HfTi7N8O4 [Imm2]
functional: PBEsol
lowest Γ-point phonon frequency excluding acoustic modes (imaginary reported as negative): 99.83 cm^-1

Sr₂SiH₈ [C2/m]
functional: evGW0@r2SCAN
calculated bandgap: 5.2 eV

WTaCo8Al2 [P3m1]
functional: PET-OMat-S (machine-learned potential)
remark: without LO-TO splitting
top zone-centre optical mode: 394 cm^-1

C₃₈H₂₂ [P2₁/c]
functional: HSE06+D3
calculated direct band gap: 2.024 eV

lead metastannate [R3̄], using the CaSnO₃ cell parameters
functional: r²SCAN
elastic stiffness coefficient c11: 280.1 GPa
elastic stiffness coefficient c12: 184.8 GPa
elastic stiffness coefficient c13: 71.97 GPa
elastic stiffness coefficient c33: -19.18 GPa
elastic stiffness coefficient c44: 39.28 GPa

Al₅Zn₃Sr₂ [P4̄m2]
functional: r²SCAN
remark: doubtful
electronic density of states near the Fermi level (within about 0.2 eV): 0.324 states/eV per atom

Al₃Ni₂Cr [P4/mmm], (001)-plane biaxial strain: -1%
functional: PBEsol
remark: not the ground state
electronic density of states near the Fermi level (within about 0.4 eV): 0.646 states/eV per atom
maximum site-projected spin moment: 1.709 Bohr magnetons
elastic strain energy: 0.619 meV atom⁻¹
mean biaxial stress (tension positive): -0.955 GPa

LaAlRu2O6 [R3]
functional: r²SCAN
formation energy: -2.2 eV atom⁻¹

GaAlMn₂N [P4/mmm]
functional: HSE06
maximum site-projected spin moment: 3.692 Bohr magnetons

Pd₃Hf₅ [P4/mmm]
functional: BEEF-vdW
electronic density of states near the Fermi level (within about 0.2 eV): 0.884 states/eV per atom

Pt5Al6 [Immm]
functional: r²SCAN
remark: doubtful: two programs disagree under PBEsol
index of refraction n for 193 nm light: 1.897

ordered InAs₀.₈₇₅Sb₀.₁₂₅ [P4̄m2], (001)-plane biaxial strain: +2.4%
functional: GAM
atomic volume: 33 Å³ per atom

Sr₂GeO₂S₂ [C2/m]
functional: mBJ
calculated bandgap: 3.4 eV

Ga₂BeSiN₄ [I4̄2m]
functional: r²SCAN
direction-averaged hole mass m_h (harmonic mean): 0.560 mₑ
Hill shear modulus: 139.1 GPa
polycrystalline Young's modulus (Hill): 342.7 GPa
elastic stiffness coefficient c11: 326.2 GPa
elastic stiffness coefficient c12: 145.6 GPa

Ag₄Pd₄Mg [I4/mmm], (110)-plane biaxial strain: -3%
functional: r²SCAN
unit-cell parameter a: 8.452 Å
cell parameter along the c axis: 3.968 Å
D_calc: 10.35 g/cm^3
average nearest-neighbor distance ⟨d_NN⟩: 2.762 Å
smallest first-neighbour distance of silver: 2.762 Å
maximum distance from Ag to its first-shell neighbors: 2.868 Å

CuLi₈ [I4/mmm], (100)-plane biaxial strain: +1%
functional: BEEF-vdW
electronic density of states near the Fermi level (within about 0.2 eV): 0.467 states/eV per atom